orthorhombic GeSiCSn(010) surface [Pmm2], 16.9 Å thick film
functional: BEEF-vdW
remark: doubtful: it includes the strain energy of another functional's geometry
surface energy: 1.0 J/m2

AgCuNiSn [P21/m], (010) surface, 4.3 Å film
functional: DFT (LDA)
remark: doubtful: it includes the strain energy of another functional's geometry
surface energy: 1.4 J/m2

hexagonal intermetallic Mg₂RuGa(10-10) surface [P6₃/mmc], 3.7 Å thick film
functional: hybrid DFT (HSE06)
remark: doubtful: it includes the strain energy of another functional's geometry
surface energy: 1.2 J/m2

rhombohedral cobalt zinc germanide Co₃Zn₂Ge₂(0001) surface [R-3m], 12.9 Å thick film
functional: hybrid DFT (HSE06)
remark: doubtful: it includes the strain energy of another functional's geometry
surface energy: 1.3 J/m2

monoclinic Ga₅P₂As₂Sb(100) surface [C2], 17.9 Å thick film
functional: PBEsol+D3(BJ)
remark: doubtful: it includes the strain energy of another functional's geometry
surface energy: 1.3 J/m2

bcc elemental sodium(111) surface, 4.8 Å thick film
functional: r²SCAN+D3(BJ)
remark: doubtful: it includes the strain energy of another functional's geometry
surface energy: 0.3 J/m2
measured: Na (bcc, Im-3m): mean surface energy = 0.273 J/m² (polycrystal, ultrasonic measurement)

monoclinic intermetallic Ag₄ZnIn₂(100) surface [C2/m], 5.8 Å thick film
functional: hybrid DFT (HSE06)
remark: doubtful: it includes the strain energy of another functional's geometry
surface energy: 0.7 J/m2

rhombohedral intermetallic Au₂Ni₃Sn₂(10-11) surface [R-3m], 11.0 Å thick film
functional: DFT (r2SCAN)
surface energy: 1.2 J/m2

tetragonal intermetallic Ta₂VW₃(110) surface [P4/mmm], 6.7 Å thick film
functional: HSE12s
remark: doubtful: it includes the strain energy of another functional's geometry
surface energy: 3.3 J/m2

tetragonal intermetallic TaNb₂Mo₅(100) surface [I4/mmm], 9.0 Å thick film
functional: DFT (r2SCAN)
surface energy: 2.8 J/m2

ScNiP [Pnma], (010) surface, 7.4 Å film
functional: DFT (PBEsol)
surface energy: 2.2 J/m2

fergusonite lanthanum orthoniobate(110) surface, 4.9 Å thick film
functional: DFT (PBEsol)
surface energy: 0.9 J/m2

tetragonal intermetallic Sc₄IrBi₂(100) surface [I4/mcm], 11.0 Å thick film
functional: HSE12
remark: doubtful: it includes the strain energy of another functional's geometry
surface energy: 1.1 J/m2

tetragonal intermetallic SrMg₂Rh₂(100) surface [P4/mbm], 11.6 Å thick film
functional: optB88-vdW
remark: doubtful: it includes the strain energy of another functional's geometry
surface energy: 1.6 J/m2

monoclinic Ti₄CN₃(110) surface [P2/c], 7.6 Å thick film
functional: optB88-vdW
remark: doubtful: it includes the strain energy of another functional's geometry
surface energy: 2.4 J/m2

monoclinic lead ruthenium bismuth oxide Pb₂RuBiO₆(001) surface [P2₁/c], 8.3 Å thick film
functional: DFT (r2SCAN)
remark: not the ground state
surface energy: 0.4 J/m2

Pt6Cu5Al [Cmmm], (010) surface, 11.7 Å film
functional: EAM (force field)
surface energy: 2.5 J/m2

tetragonal intermetallic Nb₅Pt₄Cu(110) surface [P4/mmm], 7.9 Å thick film
functional: DFT (r2SCAN)
surface energy: 2.4 J/m2

monoclinic tantalum molybdenum carbide Ta₂Mo₂C₃(010) surface [C2/m], 7.7 Å thick film
functional: DFT (r2SCAN)
surface energy: 3.3 J/m2

tetragonal palladium aluminum germanide Pd₇AlGe₂(100) surface [I4/mmm], 8.0 Å thick film
functional: DFT (r2SCAN)
surface energy: 1.4 J/m2

HfZrCoNi [Amm2], (110) surface, 6.3 Å film
functional: vdW-DF2
remark: doubtful: it includes the strain energy of another functional's geometry
surface energy: 1.6 J/m2

tetragonal intermetallic Sr₂Pd(101) surface [I4/mcm], 7.6 Å thick film
functional: r²SCAN+SOC
remark: doubtful: it includes the strain energy of another functional's geometry
surface energy: 0.5 J/m2

tetragonal intermetallic Ti₅ZnGa₂(100) surface [I4/mmm], 6.0 Å thick film
functional: HISS
remark: doubtful: it includes the strain energy of another functional's geometry
surface energy: 1.9 J/m2

tetragonal barium oxide Ba₂O(100) surface [P4/nmm], 12.6 Å thick film
functional: DFT (LDA)
remark: doubtful: it includes the strain energy of another functional's geometry
surface energy: 0.3 J/m2

triclinic strontium chloride SrCl₄(100) surface [P-1], 10.2 Å thick film
functional: MACE-MPA-0 (machine-learned potential)
surface energy: 0.1 J/m2

KSrRhH6 [F-43m], (110) surface, 10.8 Å film
functional: PET-OMat-S (machine-learned potential)
surface energy: 0.3 J/m2

rhombohedral barium gold silicide Ba₂AuSi(11-20) surface [R3m], 6.7 Å thick film
functional: hybrid DFT (HSE06)
remark: doubtful: it includes the strain energy of another functional's geometry
surface energy: 0.5 J/m2

monoclinic K₂HOBr(010) surface [P2₁/m], 8.4 Å thick film
functional: DFT (r2SCAN)
surface energy: 0.3 J/m2

cubic titanium trialuminide(111) surface, 4.6 Å thick film
functional: rev-vdW-DF2
remark: doubtful: it includes the strain energy of another functional's geometry
surface energy: 1.4 J/m2

rhombohedral intermetallic Ba₄Zn₂In(0001) surface [R-3m], 9.3 Å thick film
functional: r²SCAN+SOC
remark: doubtful: it includes the strain energy of another functional's geometry
surface energy: 0.3 J/m2

monoclinic intermetallic Au₈Zn₂Sn(100) surface [C2/m], 14.1 Å thick film
functional: hybrid DFT (HSE06)
remark: doubtful: it includes the strain energy of another functional's geometry
surface energy: 1.0 J/m2

CsRbPdSe2 [Imm2], (010) surface, 19.0 Å film
functional: r²SCAN+SOC
remark: doubtful: it includes the strain energy of another functional's geometry
surface energy: 0.4 J/m2